{"formula": "Ge-centred dangling bond with Si₂Ge back-bonds near the SiO2/Si0.25Ge0.75(001) interface with Si0.25Ge0.75 at its own relaxed lattice constant", "case": "0.9 Å into the Si0.25Ge0.75 from interface 1, total charge 0, reaction: Ge• + H2O → Ge-OH + H", "xc": "HSE", "remark": "one path at one site in one model; the released atom ends up bonded, not free; the products have a lower arrangement; not checked against measurements", "reverse barrier [eV]": 0.45, "reaction energy ΔE_r (E_FS − E_IS) [eV]": 0.65}
{"formula": "bare In0.5Ga0.5As(110)", "case": "etch step *AsH2 + *AsH → *As + AsH3(g) (AsH3 forming from AsH2 and a neighbouring AsH; once the site has reacted with 3 HCl), 1.46 nm² cell", "xc": "r2SCAN+rVV10", "remark": "not checked against measurements; a higher saddle may lie on the way; the alloy is an ordered stand-in; the initial surface may have a lower form; the product's form varies between like surfaces; the saddle covers only a later part of the step; the saddle covers only part of the step", "ΔE‡_rev (adsorbed products → TS) [eV]": 0.56}